Computed values

Calculations on the (010) face of lanthanum(III) sulfide (La2S3) (C2/m) (18.9 Å film) with HSE06 yield a theoretical minimum direct energy gap of 3.115 eV. When bulk La2S3 (γ, Th3P4-defect structure, I-43d) is measured, the optical gap is 2.8 eV.

Calculations on the (100) surface of Ba3Sr2Ca (Cmmm) (16.6 Å film) with optB88-vdW (remark: doubtful: it includes the strain energy of another functional's geometry) yield a surface energy of 0.38 J/m2.

Calculations on Cs2Mg2KTlTe4 (Cm) with r²SCAN yield a density of 4.223 g/cm3, an average nearest-neighbor distance of 3.111 angstrom, a unit cell dimension a of 19.95 angstrom, a unit cell dimension b of 4.781 angstrom, a unit cell dimension c of 9.905 angstrom and a conventional unit-cell parameter β of 117.2 °.

Calculations on a neutral Be interstitial in Be2H4BNO3F2 (R3) (52-atom cell, from the pure elements) with rVV10 (remark: doubtful: the cells may differ in a second way, such as a distortion that only some of them made, so their differences needn't come from the stated change) yield a ΔEf of -0.71 eV.

With TM, we obtain for a neutral Si vacancy in V2CSi (P63/mmc) (32-atom cell, from the pure elements) (remark: doubtful: it includes the strain energy of another functional's geometry) a ΔEf of 2.24 eV.

Calculations on Mn5FeCo4 (P4/mmm) with PBEsol yield a vt (polycrystal) of 3.619 km s⁻¹ and a Debye temperature (elastic) of 540.4 K.

Calculations on Ag at the Co position (Ag_Co) (next to 1 Co, 2 Fe, 7 Ni and 2 Pd) in Fe3Co3PdNi9 (Pm) (1 in 6) with SevenNet-l3i5 (machine-learned potential) yield a substitution energy of 0.69 eV.

With HISS, we obtain for neutral F at an interstitial site (F_i) in Ba2La2CoTe2O12 (R-3) (38-atom cell) (remark: doubtful) a theoretical largest energy gap near the Fermi level of 1.669 eV.

Calculations on Mg3HfZr2N6 (C2/m) with r²SCAN yield a cell volume per atom of 11.3 Å³/atom.

With HSE06, we obtain for Zn substituting for Ag in RbK2Ag3Sb2 (R-3m) (1 in 12) (remark: doubtful: it includes the strain energy of another functional's geometry) a substitution energy of 0.96 eV.

Calculations on SrZrCu10 (Pmmm) with HSE06 yield a DOS within ~0.4 eV of EF of 0.408 states/eV per atom.

With AM05, we obtain for a neutral K vacancy defect (Vac_K) in RbKAgP (P21/m) (32-atom cell) (remark: doubtful: the moment doesn't fit the electron count, so bands are partly filled on this k-mesh) a net magnetic moment of the simulation cell (spin only) of 0.740 Bohr magnetons and a largest atomic spin magnetic moment of 0.185 Bohr magnetons.